Simulation summary

Cd4La3YPd8 (space group R-3m) | PET-OMat-S (machine-learned potential) | B0: 69 GPa
TaCo4 (space group I4/m) | MACE-MPA-0 (machine-learned potential) (remark: doubtful: it relaxed to a cell whose proportions differ from the given one's by over 8%) | B0: 212 GPa
Mn4C3O (space group R-3m) | MACE-MPA-0 (machine-learned potential) | B0: 96 GPa
ordered Mg0.4Cd0.6Se0.8Te0.2 (space group Imm2) | MACE-MPA-0 (machine-learned potential) | B0: 40 GPa
Fe2NiPt (space group P4/mmm) | EAM (force field) | B0: 173 GPa
ZnAl2SiN4 (space group I-42m), in the ZnAl2GeN4 lattice | DFT-PBEsol | B0: 168 GPa
MnCo4Ge6 (space group I-42m) | DFT-PBEsol | B0: 149 GPa
CoRu2Ni3GeSi5 (space group P4mm) | MACE-MPA-0 (machine-learned potential) | B0: 171 GPa